DFT results

Crystal; Space group; System; Functional; Remark; Result
α-Al2O3(0001) (hydroxylated, bridging OH: 15.3 nm⁻²); -; "band of the rock of CH3 bonded to N (the 3rd highest in wavenumber of 3 such; 2 modes per cell) at the reacting site after the step O-H* + SiMe2(NMe2)2 → O-SiMe2(NMe2)* + HNMe2, computational cell 1.4 nm² in area"; DFT (PBEsol); "such values missed their lab check in r2SCAN+rVV10; the product may have lower forms"; intensity-weighted average harmonic wavenumber 1054 cm⁻¹
α-quartz SiO2; -; defect pair of carbon incorporated on the silicon sublattice and tin incorporated on the silicon sublattice (C(Si)–Sn(Si)), charge +1, C1 symmetry, local vibrational mode: the 2nd highest of 2; PBEsol at r2SCAN's lattice; its lab check passed, but had no case like this; ω_harm 1459 cm⁻¹
Si(100)-(2×1) with the dangling bond of each dimer atom saturated by H; -; gain peak (mostly the Si-H stretch of SiH bonded to three Si) in the infrared difference spectrum (after less before, reacting groups only, field normal to the surface, 20 cm-1 line width) of the step Si-H* + SiCl4 → Si-SiCl3* + HCl, computational cell 1.2 nm² in area; r2SCAN+rVV10; the product may have lower forms; harmonic vibrational wavenumber ν̃ 2186 cm⁻¹
β-Si3N4(0001) (NH2: 6.0 nm⁻², NH: 6.0 nm⁻²); -; "band of the umbrella of CH3 bonded to N (mixed with the antisymmetric deformation of CH3 bonded to Si; 2 modes per cell) at the reacting site after the step N-H* + SiMe3(NMe2) → N-SiMe2(NMe2)* + CH4, computational cell 1.5 nm² in area"; DFT (PBEsol); "such values missed their lab check in r2SCAN+rVV10; the product may have lower forms"; intensity-weighted average harmonic wavenumber 1381 cm⁻¹
monoclinic HfO2; P21/c, no. 14; defect pair of sulfur incorporated on the oxygen sublattice and strontium incorporated on the hafnium sublattice (S(O)–Sr(Hf)), charge +4, at a 3-fold site of O, C1 symmetry, local vibrational mode: the highest of 3, mainly a stretch of O-S; DFT (r2SCAN); its lab check passed, but had no case like this; "ω_harm 944 cm⁻¹; harmonic vibrational wavenumber after ³²S → ³⁴S isotopic substitution at the S atom of the defect 935 cm⁻¹; harmonic LVM frequency with one ¹⁶O located 1.54 Å from the defect S replaced by ¹⁸O 913 cm⁻¹"
wurtzite GaN; P63mc, no. 186; defect pair of lithium incorporated on the gallium sublattice and tin incorporated on the gallium sublattice (Li(Ga)–Sn(Ga)), charge 0, C1 symmetry, local vibrational mode: the 4th highest of 5, in a phonon gap; DFT (r2SCAN); its lab check passed, but had no case like this; "ω_harm 403 cm⁻¹; harmonic frequency with ⁶Li replacing ⁷Li at the defect's Li site 411 cm⁻¹; harmonic LVM frequency for ¹⁵N instead of ¹⁴N at one nitrogen located 1.99 Å from the defect lithium 400 cm⁻¹"
4H-SiC; -; defect pair of a carbon-on-silicon antisite and a carbon-on-silicon antisite (C(Si)–C(Si)), 4H polytype, charge +2, C1 symmetry, local vibrational mode: the 2nd highest of 4 found about its light atoms; PBEsol at r2SCAN's lattice; "the structure may be metastable in r2SCAN; the structure changed as it relaxed; further local modes may be missing; may lie within the host's longitudinal optical band"; ω_harm 1018 cm⁻¹
gaseous IrClBr2⁻; -; doublet, anion of: dibromochloroiridium; ωB97X-D3(BJ); a ground state's spin is unsure; "harmonic frequency 1 of 6 (lowest to highest) 57 cm⁻¹; harmonic frequency 2 of 6 (lowest to highest) 70 cm⁻¹; harmonic frequency 3 of 6 (lowest to highest) 110 cm⁻¹; harmonic frequency 4 of 6 (lowest to highest) 238 cm⁻¹; harmonic frequency 5 of 6 (lowest to highest) 276 cm⁻¹; harmonic frequency 6 of 6 (lowest to highest) 345 cm⁻¹"
Ge(100)-(2×1), with one H on each dimer atom; -; band of the antisymmetric C-H stretch of CH3 bonded to Si (6 modes per cell) at the reacting site after the step Ge-H* + SiMe3(NMe2) → Ge-SiMe3* + HNMe2, 1.3 nm² cell; DFT (PBEsol); the product may have lower forms; intensity-weighted average harmonic wavenumber 3030 cm⁻¹